{"compound": "PtTe", "space_group": "R3̄m", "method": "GGA-PBEsol", "ρph(300 K) along the most conductive axis [μΩ·cm]": 10.35, "ratio of the largest to the smallest principal resistivity": 1.92, "electron-phonon resistivity at 77 K in the Ziman approximation [μΩ·cm]": 2.50, "phonon-limited (1/ρ)(dρ/dT) at T = 300 K [% per K]": 0.346, "Drude relaxation time at 300 K [fs]": 9.9, "PBEsol plasma energy [eV]": 6.34}
{"compound": "Mg2InH", "space_group": "P4/nmm", "system": "spin-orbit: if heavy", "method": "r²SCAN", "ρph(300 K) along the most conductive axis [μΩ·cm]": 8.08, "ratio of the largest to the smallest principal resistivity": 4.00, "ρph(77 K) from Ziman's formula (r2SCAN, with any SOC correction) [μΩ·cm]": 2.04, "(1/ρ)(dρ/dT) of the phonon-limited resistivity at 300 K in r2SCAN with any SOC correction [% per K]": 0.362, "Drude relaxation time at 300 K (r2SCAN, with any spin-orbit correction) [fs]": 9.8, "r2SCAN plasma energy including any spin-orbit correction [eV]": 6.80}
{"compound": "K₈LiTe", "space_group": "P3m1", "method": "GGA-PBEsol", "ρph(300 K) along the most conductive axis [μΩ·cm]": 8.20, "ratio of the largest to the smallest principal resistivity": 10.28, "electron-phonon resistivity at 77 K in the Ziman approximation [μΩ·cm]": 2.69, "phonon-limited (1/ρ)(dρ/dT) at T = 300 K [% per K]": 0.340, "Drude relaxation time at 300 K [fs]": 40.4, "PBEsol plasma energy [eV]": 3.21}
{"compound": "Ti₂NbSi", "space_group": "Cmcm", "method": "r²SCAN", "ρph(300 K) along the most conductive axis [μΩ·cm]": 33.73}
{"compound": "Ni₉In₆Ga₂Sn", "space_group": "P6/mmm", "method": "r²SCAN", "ρph(300 K) along the most conductive axis [μΩ·cm]": 3.49, "ratio of the largest to the smallest principal resistivity": 7.02, "phonon-limited resistivity at 77 K from the Ziman formula (r2SCAN) [μΩ·cm]": 1.24, "r2SCAN relative temperature coefficient of the electron-phonon resistivity, d(ln ρ)/dT, at 300 K [% per K]": 0.363, "r2SCAN Drude scattering time τ at 300 K [fs]": 23.4, "Drude plasma frequency calculated with r2SCAN [eV]": 5.07}
{"compound": "Fe₂CoRh", "space_group": "Fm3̄m", "method": "GGA-PBEsol", "ρph(300 K) along the most conductive axis [μΩ·cm]": 3.92, "mean spin polarisation of the phonon-limited current [%]": 94, "absolute value of the average spin polarisation of the phonon-limited current [%]": 94, "highest spin polarisation of the phonon-limited conductivity along any direction [%]": 94}
{"compound": "LiTi₆C₅O₂", "space_group": "R3̄m", "method": "GGA-PBEsol", "ρph(300 K) along the most conductive axis [μΩ·cm]": 18.58, "ratio of the largest to the smallest principal resistivity": 42.80, "electron-phonon resistivity at 77 K in the Ziman approximation [μΩ·cm]": 1.06, "phonon-limited (1/ρ)(dρ/dT) at T = 300 K [% per K]": 0.541, "Drude relaxation time at 300 K [fs]": 20.0, "PBEsol plasma energy [eV]": 2.98}
{"compound": "Gd₂Mn₂Ni₅Cu₃", "space_group": "P2/m", "method": "GGA-PBEsol", "ρph(300 K) along the most conductive axis [μΩ·cm]": 16.27, "mean spin polarisation of the phonon-limited current [%]": -54, "absolute value of the average spin polarisation of the phonon-limited current [%]": 54, "highest spin polarisation of the phonon-limited conductivity along any direction [%]": 60}
{"compound": "Mn₂Fe₃Co₄", "space_group": "I4/mmm", "method": "GGA-PBEsol", "ρph(300 K) along the most conductive axis [μΩ·cm]": 15.22, "absolute value of the average spin polarisation of the phonon-limited current [%]": 0.00, "highest spin polarisation of the phonon-limited conductivity along any direction [%]": 0.00}
{"compound": "WPd₄", "space_group": "I4/m", "method": "r²SCAN", "ρph(300 K) along the most conductive axis [μΩ·cm]": 22.16, "ratio of the largest to the smallest principal resistivity": 1.29, "phonon-limited resistivity at 77 K from the Ziman formula (r2SCAN) [μΩ·cm]": 4.27, "r2SCAN relative temperature coefficient of the electron-phonon resistivity, d(ln ρ)/dT, at 300 K [% per K]": 0.358, "r2SCAN Drude scattering time τ at 300 K [fs]": 12.2, "Drude plasma frequency calculated with r2SCAN [eV]": 3.93}
{"compound": "Mg₃InB₂", "space_group": "P3m1", "system": "spin-orbit: if heavy", "method": "r²SCAN", "ρph(300 K) along the most conductive axis [μΩ·cm]": 8.01, "ratio of the largest to the smallest principal resistivity": 2.17, "ρph(77 K) from Ziman's formula (r2SCAN, with any SOC correction) [μΩ·cm]": 1.64, "(1/ρ)(dρ/dT) of the phonon-limited resistivity at 300 K in r2SCAN with any SOC correction [% per K]": 0.387, "Drude relaxation time at 300 K (r2SCAN, with any spin-orbit correction) [fs]": 12.7, "r2SCAN plasma energy including any spin-orbit correction [eV]": 6.29}
{"compound": "Ni₃ZnGa₂", "space_group": "P6/mmm", "system": "spin-orbit: if heavy", "method": "r²SCAN", "ρph(300 K) along the most conductive axis [μΩ·cm]": 4.37, "ratio of the largest to the smallest principal resistivity": 4.89, "ρph(77 K) from Ziman's formula (r2SCAN, with any SOC correction) [μΩ·cm]": 1.46, "(1/ρ)(dρ/dT) of the phonon-limited resistivity at 300 K in r2SCAN with any SOC correction [% per K]": 0.362, "Drude relaxation time at 300 K (r2SCAN, with any spin-orbit correction) [fs]": 18.4, "r2SCAN plasma energy including any spin-orbit correction [eV]": 5.35}
{"compound": "Pd₃Zn₄", "space_group": "Immm", "system": "spin-orbit: if heavy", "method": "r²SCAN", "ρph(300 K) along the most conductive axis [μΩ·cm]": 4.87, "ratio of the largest to the smallest principal resistivity": 1.74, "ρph(77 K) from Ziman's formula (r2SCAN, with any SOC correction) [μΩ·cm]": 1.24, "(1/ρ)(dρ/dT) of the phonon-limited resistivity at 300 K in r2SCAN with any SOC correction [% per K]": 0.350, "Drude relaxation time at 300 K (r2SCAN, with any spin-orbit correction) [fs]": 16.0, "r2SCAN plasma energy including any spin-orbit correction [eV]": 6.85}
{"compound": "ScCoB₄", "space_group": "Pbam", "method": "GGA-PBEsol", "ρph(300 K) along the most conductive axis [μΩ·cm]": 31.22, "ratio of the largest to the smallest principal resistivity": 1.19, "electron-phonon resistivity at 77 K in the Ziman approximation [μΩ·cm]": 1.40, "phonon-limited (1/ρ)(dρ/dT) at T = 300 K [% per K]": 0.522, "Drude relaxation time at 300 K [fs]": 16.8, "PBEsol plasma energy [eV]": 2.92}
{"compound": "MnCoAl2", "space_group": "I4/mmm", "method": "GGA-PBEsol", "ρph(300 K) along the most conductive axis [μΩ·cm]": 25.40, "absolute value of the average spin polarisation of the phonon-limited current [%]": 0.00, "highest spin polarisation of the phonon-limited conductivity along any direction [%]": 0.00}
{"compound": "TiSiTe", "space_group": "P4/nmm", "system": "spin-orbit: if heavy", "method": "the Boltzmann equation for a metal (on r²SCAN's electron-phonon coupling, with PBEsol's spin-orbit correction)", "ρph(300 K) along the most conductive axis [μΩ·cm]": 14.77, "ratio of the largest to the smallest principal resistivity": 18.10, "Drude relaxation time at 300 K (r2SCAN, with any spin-orbit correction) [fs]": 26.2, "300 K resistivity of 8-nm-wide square nanowires from r2SCAN, corrected for spin-orbit interaction where applicable [μΩ·cm]": 35.7}
{"compound": "Ca4Sc3N5", "space_group": "Immm", "method": "r²SCAN", "ρph(300 K) along the most conductive axis [μΩ·cm]": 9.82}
{"compound": "alpha-moly disilicide", "method": "r²SCAN", "ρph(300 K) along the most conductive axis [μΩ·cm]": 11.62}
{"compound": "fct CoPt", "method": "GGA-PBEsol", "ρph(300 K) along the most conductive axis [μΩ·cm]": 3.62, "mean spin polarisation of the phonon-limited current [%]": 69, "absolute value of the average spin polarisation of the phonon-limited current [%]": 69, "highest spin polarisation of the phonon-limited conductivity along any direction [%]": 72}
{"compound": "Ru4RhPdAg6Zn3Ge2Si", "space_group": "P4mm", "method": "GGA-PBEsol", "ρph(300 K) along the most conductive axis [μΩ·cm]": 6.75, "ratio of the largest to the smallest principal resistivity": 10.21, "electron-phonon resistivity at 77 K in the Ziman approximation [μΩ·cm]": 1.62, "phonon-limited (1/ρ)(dρ/dT) at T = 300 K [% per K]": 0.359, "Drude relaxation time at 300 K [fs]": 18.4, "PBEsol plasma energy [eV]": 5.24}